Calculated properties

## orthorhombic zinc telluride in Pmmn, #59
HSEsol results
computed direct gap E_g,dir: 1.982 eV
measured: ZnTe (F-43m): band gap 2.26 eV (bulk)

## tetragonal CaRbSb in P4/nmm, #129
HSE results
computed direct gap E_g,dir: 2.275 eV

## hexagonal GaScO3 in P6_3/mmc, #194
HSE results
computed direct gap E_g,dir: 3.818 eV

## monoclinic TiHf2Mg3N6 in C2/m, #12
HSEsol results
computed direct gap E_g,dir: 1.966 eV
harmonic mean of the directional hole effective masses: 0.435 mₑ